{"compound": "Ti diffusion in the fcc Ir matrix, away from grain boundaries", "method": "RPBE", "remark": "the same calculation in r2SCAN missed its lab check", "Ti_Ir–V_Ir pair migration barrier [eV]": 2.66}